{"compound": "K2MnAuBr6", "space_group": "P21/c, monoclinic", "method": "r2SCAN+U", "largest atom-resolved magnetic moment [Bohr magnetons]": 4.37, "saturation magnetic polarisation Js [T]": 0.15, "min(E_non-FM) − EFM [meV per magnetic atom]": 52}
{"compound": "BeAlB", "space_group": "F-43m", "method": "GGA-PBE", "bulk elastic modulus [GPa]": 141}
{"compound": "sodium germyl", "space_group": "R3m, rhombohedral", "method": "r²SCAN", "volumetric mass density [g/cm³]": 2.22, "energy above the convex hull of competing phases [meV atom⁻¹]": 71, "crystal binding energy relative to isolated atoms [eV per atom]": 2.44}
{"compound": "AgP2O6", "space_group": "P21/c, monoclinic", "method": "r²SCAN", "E_form [eV per atom]": -1.81}
{"compound": "Li4Cr3F12", "space_group": "Pnnn, orthorhombic", "method": "r2SCAN+U", "volumetric mass density [g/cm³]": 3.32, "energy above the convex hull of competing phases [meV atom⁻¹]": 31}
{"compound": "Gd4C2NF", "space_group": "R-3m, rhombohedral", "method": "r²SCAN", "mean atomic volume [Å^3/atom]": 16.7}
{"compound": "KNaPtH4", "space_group": "Pmmm, orthorhombic", "method": "r2SCANh", "E_form [eV per atom]": -0.47}
{"compound": "CaAuAs", "space_group": "P63/mmc, hexagonal", "method": "r2SCAN+rVV10", "volumetric mass density [g/cm³]": 7.86, "energy above the convex hull of competing phases [meV atom⁻¹]": -119, "crystal binding energy relative to isolated atoms [eV per atom]": 4.01, "D(EF) [per eV per atom]": 0.029}